crystal, symmetry, method, result
KBeP, C2/m, r²SCAN, field gradient Vzz (K) 0.82 ×10²¹ V/m²; field gradient's asymmetry (K) 0.84; quadrupole coupling size (K) 1.20 MHz; highest NQR line (K) 0.664 MHz; field gradient Vzz (Be) 0.90 ×10²¹ V/m²; field gradient's asymmetry (Be) 0.22
Sc2Mg3Co2, "Cmmm, orthorhombic", r²SCAN, volume 19.4 Å³ per atom